Computed values

Heusler TiMnCo2 by r²SCAN => net magnetic moment μ 1.3 μ_B/atom
tetragonal CsBaP (space group P4/nmm, #129) by r²SCAN+rVV10 => net magnetic moment μ 0.0 μ_B/atom
Rb3GeOS2 (space group C2/m) by r²SCAN+rVV10 => net magnetic moment μ 0.0 μ_B/atom
cubic Tb2RuIn (space group Fm-3m, #225) by r²SCAN (remark: 4f moments left out) => net magnetic moment μ 0.0 μ_B/atom